{"compound": "Ti2AlN", "space_group": "P63/mmc", "method": "r2SCAN", "root-mean-square displacement of Ti along one axis at 298 K [Å]": 0.055, "root-mean-square displacement of Al along one axis at 298 K [Å]": 0.077, "root-mean-square displacement of N along one axis at 298 K [Å]": 0.060}
{"compound": "BaGdF5", "space_group": "C2/c", "method": "r2SCAN", "root-mean-square displacement of Ba along one axis at 298 K [Å]": 0.094, "root-mean-square displacement of Gd along one axis at 298 K [Å]": 0.078, "root-mean-square displacement of F along one axis at 298 K [Å]": 0.115}
{"compound": "Fe3Co", "space_group": "P4/mmm", "method": "r2SCAN", "root-mean-square displacement of Fe along one axis at 298 K [Å]": 0.060, "root-mean-square displacement of Co along one axis at 298 K [Å]": 0.059}
{"compound": "Zr5Ga3", "space_group": "P63/mcm", "method": "r2SCAN", "root-mean-square displacement of Zr along one axis at 298 K [Å]": 0.079, "root-mean-square displacement of Ga along one axis at 298 K [Å]": 0.085}
{"compound": "RhSi2O(PO4)3", "space_group": "P321", "method": "r2SCAN", "root-mean-square displacement of Rh along one axis at 298 K [Å]": 0.072, "root-mean-square displacement of Si along one axis at 298 K [Å]": 0.075, "root-mean-square displacement of P along one axis at 298 K [Å]": 0.076, "root-mean-square displacement of O along one axis at 298 K [Å]": 0.108}
{"compound": "LiRuF6", "space_group": "R-3", "method": "r2SCAN", "root-mean-square displacement of Li along one axis at 298 K [Å]": 0.143, "root-mean-square displacement of Ru along one axis at 298 K [Å]": 0.105, "root-mean-square displacement of F along one axis at 298 K [Å]": 0.139}
{"compound": "alpha-Na3PS4", "method": "r2SCAN", "root-mean-square displacement of Na along one axis at 298 K [Å]": 0.197, "root-mean-square displacement of P along one axis at 298 K [Å]": 0.115, "root-mean-square displacement of S along one axis at 298 K [Å]": 0.141}
{"compound": "GaN", "space_group": "P42/mnm", "method": "r2SCAN", "root-mean-square displacement of Ga along one axis at 298 K [Å]": 0.060, "root-mean-square displacement of N along one axis at 298 K [Å]": 0.065}